DFT-PBEsol predicts that RuCoNi2 [No. 44] (ε = +1.5% along [001], all other strain components zero) has a mean nearest-neighbor separation of 2.503 angstrom, a shortest bond length from Co to its first coordination sphere of 2.500 angstrom and a maximum first-shell bond length around cobalt of 2.575 angstrom.
DFT (r2SCAN) predicts that A15 Mo3Pt [Pm-3n] (+2% biaxial strain in the (001) plane, other dimensions held) has a mean nearest-neighbor separation of 2.587 angstrom, a shortest bond length from Mo to its first coordination sphere of 2.495 angstrom and a maximum first-shell bond length around molybdenum of 3.111 angstrom.
DFT (r2SCAN) gives W2Mo2CrC5 [No. 38] (-4.5% (001) biaxial strain, out-of-plane dimension fixed) a mean nearest-neighbor separation of 2.088 angstrom, a shortest bond length from C to its first coordination sphere of 2.024 angstrom and a maximum first-shell bond length around carbon of 2.143 angstrom.
DFT (r2SCAN) gives Y2TaCo2 [No. 71] (+3% (001) biaxial strain, out-of-plane dimension fixed) a mean nearest-neighbor separation of 2.698 angstrom, a shortest bond length from Ta to its first coordination sphere of 2.503 angstrom and a maximum first-shell bond length around tantalum of 2.503 angstrom.
DFT (r2SCAN) predicts that RbHgBr3 [No. 221] (lattice fixed to that of CsHgBr3) has a mean nearest-neighbor separation of 3.037 angstrom and a mean distance d_avg of the 12 nearest atoms from the Rb site of 3.966 angstrom.
hybrid DFT (HSE06) predicts that Sr3Hf2S7 [No. 139] (lattice fixed to that of Ba3Hf2S7) has a mean nearest-neighbor separation of 2.671 angstrom and an average distance from the Sr site to its first coordination shell of 3.424 angstrom.
r2SCAN+D3(BJ) gives TiSn3TeS7 [No. 6] (lattice fixed to that of ZrSn3TeS7) a mean nearest-neighbor separation of 2.556 angstrom and a mean distance d_avg of the 6 nearest atoms from the Ti site of 2.484 angstrom.
DFT (r2SCAN) predicts that NiAg6 [I4/mmm] (remark: doubtful: the cells may differ in a second way, such as a distortion that only some of them made, so their differences needn't come from the stated change) has a mean nearest-neighbor separation of 2.780 angstrom, a cell length a of 2.883 angstrom, a cell parameter along the c axis of 27.35 angstrom and a mean distance d_avg of the 14 nearest atoms from the Ag site of 3.014 angstrom.
r2SCAN+rVV10 predicts that MnRuBr6 [No. 12] (-2.4% (010) biaxial strain, out-of-plane dimension fixed) has a mean nearest-neighbor separation of 2.487 angstrom, a shortest bond length from Br to its first coordination sphere of 2.436 angstrom and a maximum first-shell bond length around bromine of 2.697 angstrom.
DFT (r2SCAN) gives CdO [Fm-3m] (-4.5% uniaxial strain along [001], other dimensions held) a mean nearest-neighbor separation of 2.247 angstrom, a shortest bond length from Cd to its first coordination sphere of 2.247 angstrom and a maximum first-shell bond length around cadmium of 2.353 angstrom.
DFT (r2SCAN) gives alpha-BiFeO3 (sheared by +6.75% between the [1-100] and [0001] axes) a mean nearest-neighbor separation of 1.997 angstrom, a shortest bond length from Fe to its first coordination sphere of 1.929 angstrom and a maximum first-shell bond length around iron of 2.243 angstrom.
DFT-PBEsol predicts that Pb5Se4Te [P3m1] (on the lattice of Hg5Se4Te) has a mean nearest-neighbor separation of 2.773 angstrom and a mean distance d_avg of the 4 nearest atoms from the Pb site of 2.828 angstrom.
DFT-PBEsol predicts that BaNiTe2O8 [No. 148] (up-up-down spin configuration) has a mean nearest-neighbor separation of 1.964 angstrom.
HSE06+D3 gives C6H6S6 [No. 14] (ε = +2.4% along [010], all other strain components zero) a mean nearest-neighbor separation of 1.311 angstrom, a shortest bond length from C to its first coordination sphere of 1.085 angstrom and a maximum first-shell bond length around carbon of 1.096 angstrom.
DFT (r2SCAN) predicts that La3Zr3Pd8 [R3] (on the lattice of La3Y3Pd8) has a mean nearest-neighbor separation of 2.740 angstrom and a mean distance d_avg of the 10 nearest atoms from the Zr site of 3.064 angstrom.
DFT (r2SCAN) predicts that CaAu2Sn7 [No. 139] (ε = +2.25% along [001], all other strain components zero) has a mean nearest-neighbor separation of 3.014 angstrom, a shortest bond length from Sn to its first coordination sphere of 2.912 angstrom and a maximum first-shell bond length around tin of 3.470 angstrom.
DFT-PBEsol predicts that MnMoIr6 [No. 187] (spin spiral, turn angle 120°) has a mean nearest-neighbor separation of 2.674 angstrom.
DFT-PBEsol predicts that γ-MnS (up-up-down-down spin configuration) has a mean nearest-neighbor separation of 2.397 angstrom.
hybrid DFT (HSE06) gives Pb5CdSeTe5 [No. 156] (-2.4% (0001) biaxial strain, out-of-plane dimension fixed) a mean nearest-neighbor separation of 3.118 angstrom, a shortest bond length from Pb to its first coordination sphere of 3.066 angstrom and a maximum first-shell bond length around lead of 3.204 angstrom.
hybrid DFT (HSE06) gives InGaO3 [No. 169] (ε = -3% along [0001], all other strain components zero) a mean nearest-neighbor separation of 1.875 angstrom, a shortest bond length from O to its first coordination sphere of 1.817 angstrom and a maximum first-shell bond length around oxygen of 1.882 angstrom.
DFT-PBEsol gives MnB2 [P6/mmm] (+2.4% uniaxial strain along [0001], other dimensions held) a mean nearest-neighbor separation of 1.906 angstrom, a shortest bond length from Mn to its first coordination sphere of 2.269 angstrom and a maximum first-shell bond length around manganese of 2.269 angstrom.
DFT (r2SCAN) gives BaAl2TiO6 [No. 148] (lattice fixed to that of BaAl2HfO6) a mean nearest-neighbor separation of 1.998 angstrom and a mean distance d_avg of the 6 nearest atoms from the Ti site of 1.997 angstrom.
r2SCAN+rVV10 predicts that Sn2CdO2I2 [No. 12] (lattice fixed to that of Pb2CdO2I2) has a mean nearest-neighbor separation of 2.396 angstrom and a mean distance d_avg of the 3 nearest atoms from the Sn site of 2.265 angstrom.
DFT (r2SCAN) predicts that Ca3V2O8 [No. 12] (ε = -2.25% along [010], all other strain components zero) has a mean nearest-neighbor separation of 1.840 angstrom, a shortest bond length from V to its first coordination sphere of 1.685 angstrom and a maximum first-shell bond length around vanadium of 1.731 angstrom.
DFT-PBEsol gives Cd4Ag4Bi3Sb [No. 107] (lattice fixed to that of Mg4Ag4Bi3Sb) a mean nearest-neighbor separation of 2.902 angstrom and a mean distance d_avg of the 9 nearest atoms from the Cd site of 3.023 angstrom.
DFT (r2SCAN) predicts that Li4Ag [No. 87] (lattice fixed to that of Au4Ag) has a mean nearest-neighbor separation of 2.847 angstrom and a mean distance d_avg of the 12 nearest atoms from the Li site of 2.922 angstrom.
DFT (r2SCAN) gives Nb3GaN [Cmcm] (+1.6% biaxial strain in the (001) plane, other dimensions held) a mean nearest-neighbor separation of 2.289 angstrom, a shortest bond length from Nb to its first coordination sphere of 2.143 angstrom and a maximum first-shell bond length around niobium of 2.235 angstrom.
DFT-PBEsol predicts that CoPt3Ni3 [No. 44] (lattice fixed to that of CoAu3Ni3) has a mean nearest-neighbor separation of 2.552 angstrom and an average distance from the Pt site to its first coordination shell of 2.713 angstrom.
rVV10 predicts that LiVBr4 [No. 10] (spin spiral, turn angle 120°) has a mean nearest-neighbor separation of 2.583 angstrom.
DFT (r2SCAN) gives CaSi2 [P4332] (on the lattice of SrSi2) a mean nearest-neighbor separation of 2.681 angstrom and a mean distance d_avg of the 8 nearest atoms from the Ca site of 3.276 angstrom.
DFT-PBEsol predicts that cinnabar-type CdTe (sheared by +3% between the [11-20] and [1-100] axes) has a mean nearest-neighbor separation of 2.820 angstrom, a shortest bond length from Cd to its first coordination sphere of 2.817 angstrom and a maximum first-shell bond length around cadmium of 2.840 angstrom.
DFT (r2SCAN) predicts that Pt2Al3 [No. 164] (ε = +2% along [11-20], all other strain components zero) has a mean nearest-neighbor separation of 2.516 angstrom, a shortest bond length from Pt to its first coordination sphere of 2.500 angstrom and a maximum first-shell bond length around platinum of 3.007 angstrom.